Simulation summary

Cs₂MgGeTe₂Se₂ [P4̄2₁m, no. 113], (110) slab by r2SCAN+rVV10 => semilocal ionisation energy 3.21 eV, semilocal electron affinity 1.64 eV
CaBAsO₅ [C2/c, no. 15], (011) slab by r2SCAN => surface energy 0.66 J/m²
ScNb₃Mo₂N₆ [P6̄, no. 174], (112̄1) slab by r2SCAN => surface energy 2.77 J/m²
K₂Ba [P6₃/mmc, no. 194] by r2SCAN+rVV10 => density 1.67 g/cm³, cohesive energy 1.31 eV/atom, states at Fermi level 0.743 per eV per atom